Compound  Case  Theory  Remark  Result
crystalline SiO2 in the α-cristobalite form, (101) face, with 4.9 F atoms/nm²  ligand transfer F* + AlCl2(CH3) → Cl* + AlFCl(CH3), which hands Cl to a top Si atom (originally bonded to 3 O and 1 F), simulation cell with a 1.63 nm² cross-section parallel to the surface  r2SCAN+rVV10  this method missed its lab check on barriers; a higher saddle may lie on the way  activation barrier (from the adsorbed state) 0.86 eV; transition-state energy (relative to the separated reactants) 0.19 eV; reverse barrier (from the adsorbed products) 0.23 eV; overall barrier (largest rise from any state to a later one, desorption included) 0.98 eV
amorphous Al2O3 with 7.2 OH per 100 Å² of surface  reaction HfCp(OMe)3 → Hf(C5H5)(OMe)2* + OMe* (HfCp(OMe)3 = (cyclopentadienyl)trimethoxohafnium), cell footprint 1.11 nm²  HSE06-D3(BJ)//r2SCAN+rVV10  r2SCAN+rVV10 missed its lab check on barriers; a lower path may exist; crowded by its periodic images; one patch of a glass that a learned potential made; the slab has a lower form  activation barrier (from the adsorbed state) 0.59 eV; transition-state energy (relative to the separated reactants) -1.38 eV
clean Si(111)-2×2 with adatoms  reaction BCl3(g) → BCl2* + Cl* (dissociative adsorption; BCl2 goes to the Si rest atom and Cl to the Si adatom) at an adatom and the nearest rest atom (bare Si and bare Si), 1.54 nm² cell  HSE06-D3(BJ)//r2SCAN+rVV10  r2SCAN+rVV10 missed its lab check on barriers  activation barrier (from the adsorbed state) 0.22 eV; transition-state energy (relative to the separated reactants) -1.34 eV; reverse barrier 0.99 eV
AlN(10-10) surface with one terminal Al-F bond per top-layer Al and one terminal N-H bond per top-layer N  etch step *AlF + *N + HF(g) + HF(g) → *AlF-F + *N-H + HF(g) (HF splitting its H-F bond over AlF and N, with a second HF as the proton's relay), computational cell spanning 0.93 nm² in the surface plane  r2SCAN+rVV10  not checked against measurements; a higher saddle may lie on the way; the saddle covers only a later part of the step  activation barrier (from the adsorbed state) 1.54 eV; transition-state energy (relative to the separated reactants) 0.38 eV
2×1-reconstructed clean Si(001)  reaction SiH2Cl2(g) → SiHCl2* + H* (dissociative adsorption) at neighbouring atoms of two dimers in one row (bare Ge and bare Ge), cell cross-section 2.36 nm² parallel to the surface  r2SCAN+rVV10  this method missed its lab check on barriers; a state with two lone dangling bonds may have a lower, spin-polarized form  activation barrier (from the adsorbed state) 0.43 eV; transition-state energy (relative to the separated reactants) -0.01 eV; reverse barrier 1.67 eV; overall barrier (largest rise from any state to a later one) 0.43 eV
amorphous Si3N4 with 4.3 NH2 and 4.3 NH per nm²  reaction OctSH → C8H17S* + H* (by S-H scission, opening one of the surface's Si-N bonds; OctSH = 1-octanethiol), 2.33 nm² cell  r2SCAN+rVV10  this method missed its lab check on barriers; its edge-sharing tetrahedra may be unusually reactive; one patch of a glass that a learned potential made; the slab has a lower form  activation barrier (from the adsorbed state) 0.99 eV; transition-state energy (relative to the separated reactants) -0.05 eV
hydroxyl-terminated β-Ga2O3(010), 5.8 terminal OH and 5.8 bridging OH per nm²  reaction (O)2GaEt* + H2O → (O)2Ga(OH)* + C2H6 (co-reactant's ligand exchange; following O-H* + GaEt3 → O-GaEt2* + C2H6 and then O-H* + O-GaEt2* → (O)2GaEt* + C2H6; the grafted Ga is bonded to two O and two OH of the surface), cell cross-section 1.37 nm² parallel to the surface  rev-vdW-DF2//r2SCAN+rVV10  r2SCAN+rVV10 missed its lab check on barriers; a higher saddle may lie on the way; the barrier may be largely the molecule's release from another site  activation barrier (from the adsorbed state) 1.39 eV; transition-state energy (relative to the separated reactants) 0.39 eV; reverse barrier (from the adsorbed products) 1.09 eV
hydrogen-terminated Ge(111) surface  reaction Si2H6(g) + H* → Si2H5* + H2(g) (exchange with a surface group; the molecule's Si atom gives one of its own H atoms to the leaving group, and takes the surface's) at a surface Ge atom, cell cross-section 1.25 nm² parallel to the surface  HSE06-D3(BJ)//r2SCAN+rVV10  not checked against measurements  activation barrier (from the adsorbed state) 2.15 eV; transition-state energy (relative to the separated reactants) 1.80 eV; reverse barrier (from the adsorbed products) 2.47 eV; overall barrier (largest rise from any state to a later one, desorption included) 2.15 eV
RuAl(110) bearing 1.0 Cl per nm² on the terrace  etch step *AlCl2 + *Cl → AlCl3(g) (the Al is an adatom, and takes Cl from the terrace), simulation cell with a 1.00 nm² cross-section parallel to the surface  RPBE//r2SCAN+rVV10  not checked against measurements; its electronic state is in doubt; r2SCAN+rVV10's magnetism here may be an artefact  activation barrier 0.26 eV; reverse barrier (from the adsorbed products) 0.18 eV; overall barrier (largest rise from any state to a later one, desorption included) 1.23 eV
amorphous HfO2 with 6.7 OH per 100 Å² of surface  reaction [C2H3O2]* + Hf(OtBu)4 → OtBu* + [C2H3O2]Hf(OtBu)3* (Hf(OtBu)4 = tetrakis(tert-butoxo)hafnium) at a full inhibitor layer of acetic acid (bound by AcOH + OH* → C2H3O2* + H2O; 6.7 per nm²), less one molecule per cell,, cell footprint 1.19 nm²  optB88-vdW//r2SCAN+rVV10  not checked against measurements; crowded by its periodic images; from a constrained structure, not a true saddle; one patch of a glass that a learned potential made; other bonds change too  activation barrier (from the adsorbed state) 1.80 eV
2×1-reconstructed clean Ge(001)  reaction BH3(g) → BH2* + H* (dissociative adsorption; BH2 goes to the Sn atom and H to the Ge atom) at the two atoms of one dimer (bare Ge and bare Sn), cell cross-section 2.56 nm² parallel to the surface  rev-vdW-DF2//r2SCAN+rVV10  r2SCAN+rVV10 missed its lab check on barriers; the adsorbed state is at another site  activation barrier (from the adsorbed state) 0.47 eV
bare TiN(100)  reaction MoO2Br2 → MoO2Br* + Br* at a full inhibitor layer of acetylacetone (enol) (bound by Hacac → C5H7O2* + ½ H2; 3.4 per nm²), 1.78 nm² cell  rev-vdW-DF2//r2SCAN+rVV10  not checked against measurements; from a constrained structure, not a true saddle; its electronic state is in doubt; the adsorbed precursor is ionized, so this holds only at about one per cell  activation barrier (from the adsorbed state) 1.14 eV
hydroxylated monoclinic ZrO2(-111) facet bearing 4.5 bridging OH groups per square nanometer  reaction Ru(tmm)(CO)3 → Ru(tmm)(CO)2* + CO (Ru(tmm)(CO)3 = tricarbonyl(trimethylenemethane)ruthenium), cell footprint 1.33 nm²  HSE06-D3(BJ)//r2SCAN+rVV10  r2SCAN+rVV10 missed its lab check on barriers  activation barrier (from the adsorbed state) 1.60 eV; transition-state energy (relative to the separated reactants) 0.71 eV
H-passivated 4H-SiC(0001) surface with bilayer steps  reaction SiHCl(g) + H* → SiH2Cl* (insertion in a surface bond) at a surface C atom at a step's edge, cell cross-section 2.62 nm² parallel to the surface  ωB97M-V//r2SCAN+rVV10 with a CCSD(T) cluster correction  not checked against measurements  activation barrier (from the adsorbed state) 1.62 eV; transition-state energy (relative to the separated reactants) 1.09 eV; reverse barrier 2.98 eV
amorphous Si2N2O  reaction Si-N + HF → Si-F + H-N of one molecule with one Si-N bond, at the bond with the lowest transition state found  r2SCAN on r2SCAN+rVV10 geometries  barely checked against measurements; a learned potential made the glass; probably about 0.2 eV too low, to judge by coupled cluster on molecules; the molecule may have easier ways to react; the attacked bond doesn't fully break  activation barrier (from the molecule's lowest state beside the bond) 0.38 eV
bare Mo(110)  reaction BuSH → SBu* + H* (by S-H scission; BuSH = butanethiol), 1.12 nm² cell  optB88-vdW//r2SCAN+rVV10  r2SCAN+rVV10 missed its lab check on barriers  activation barrier (from the adsorbed state) 0.18 eV; transition-state energy (relative to the separated reactants) -1.67 eV
SnF4 surface with (001) orientation  ligand transfer F* + TiCl4 → Cl* + TiFCl3, which hands Cl to a top Sn atom (originally bonded to 6 F), simulation cell with a 1.65 nm² cross-section parallel to the surface  ωB97M-V//r2SCAN+rVV10  r2SCAN+rVV10 missed its lab check on barriers  activation barrier (from the adsorbed state) 0.34 eV; transition-state energy (relative to the separated reactants) -0.10 eV; reverse barrier (from the adsorbed products) 1.06 eV; overall barrier (largest rise from any state to a later one, desorption included) 0.56 eV
amorphous La2Si2O7  reaction Si-O + H2O → Si-OH + H-O of one molecule with one Si-O bond, at one 1.62 Å bond picked for a low product, with the attacked Si bonded to 4 O, and the leaving O to 1 Si and 2 La at angles of 100° and 145° to the bond  PBE0-D3(BJ) on r2SCAN+rVV10 geometries  barely checked against measurements; a learned potential made the glass; other bonds change too; probably about 0.2 eV too low, to judge by coupled cluster on molecules; the search is unsure in glasses with a metal; includes the molecule's move from another atom, where it may react more easily; a higher saddle may lie on the way  activation barrier (from the molecule's lowest state beside the bond) 1.09 eV
Ir(111) clean surface  reaction NH3 → NH2* + H* (dissociative adsorption), cell cross-section 1.02 nm² parallel to the surface  r2SCAN+rVV10  this method missed its lab check on barriers  activation barrier (from the adsorbed state) 1.44 eV; transition-state energy (relative to the separated reactants) 0.04 eV; reverse barrier 1.04 eV
a-SiC:H with 42 at.% H (modeled as Si40C44H60)  reaction Si-Si + H2 → Si-H + H-Si of one molecule with one Si-Si bond, scission of a representative 2.41 Å Si–Si bond, attacked end attached to 3 C and 1 Si, leaving end to 3 C and 1 Si at 100°, 104° and 118° relative to the scissile bond  r2SCAN+rVV10  barely checked against measurements; the glass is a bond-switching model; other bonds change too; probably about 0.2 eV too low, to judge by coupled cluster on molecules; the highest of 4 saddles; the molecule is no longer intact at the start; the search may have missed a lower form  activation barrier (from the molecule's lowest state beside the bond) 2.16 eV
clean W(110) surface  reaction SiMe2(NMe2)2 → SiMe2(NMe2)* + NMe2* (SiMe2(NMe2)2 = bis(dimethylamino)dimethylsilane), cell footprint 1.13 nm²  RPBE//r2SCAN+rVV10  r2SCAN+rVV10 missed its lab check on barriers; crowded by its periodic images  activation barrier (from the adsorbed state) 0.42 eV; transition-state energy (relative to the separated reactants) 1.04 eV
clean (2×2)-reconstructed GaN(0001) with gallium adatoms  reaction CH4(g) → CH3* + H* (dissociative adsorption; CH3 goes to the Ga rest atom and H to the Ga adatom) at an adatom and the nearest rest atom (bare Ga and bare Ga), cell cross-section 1.05 nm² parallel to the surface  HSE06-D3(BJ)//r2SCAN+rVV10  r2SCAN+rVV10 missed its lab check on barriers  activation barrier (from the adsorbed state) 1.17 eV; transition-state energy (relative to the separated reactants) 0.92 eV; reverse barrier 1.89 eV; overall barrier (largest rise from any state to a later one) 1.17 eV
otherwise hydrogen-terminated silicon (001)-(2×1) with one gallium atom just below the adsorption site  reaction Cl* + H* → HCl(g) (recombinative desorption) at the two atoms of one dimer (Si-Cl and Si-H), cell cross-section 2.36 nm² parallel to the surface  r2SCAN+rVV10  this method missed its lab check on barriers  activation barrier 2.23 eV; reverse barrier (from the adsorbed products) 0.09 eV; overall barrier (largest rise from any state to a later one, desorption included) 2.33 eV
Cu2O(100) with 5.6 bridging OH per nm² (a model of copper's native oxide)  reaction C4H12NOSi* + H2 → C4H13NOSi + H* at a full inhibitor layer of bis(dimethylamino)dimethylsilane (bound by SiMe2(NMe2)2 + H* → SiC4H12N* + C2H7N; 1.4 per nm²), 1.43 nm² cell  HSE06-D3(BJ)//r2SCAN+rVV10  r2SCAN+rVV10 missed its lab check on layers' densities and losses  activation barrier (from the adsorbed state) 0.96 eV; transition-state energy (relative to the separated reactants) 0.92 eV; reaction energy (from the separated reactants to the adsorbed products) 0.75 eV; reaction energy (from the separated reactants to the separated products) 1.05 eV; desorption energy of the gaseous product 0.30 eV